Calculated properties

compound; space group; method; formation enthalpy [eV per atom]
HfCr₂N; Immm; r2SCAN; -0.36
ZnAl2C; R-3m; RPA@r2SCAN; 0.03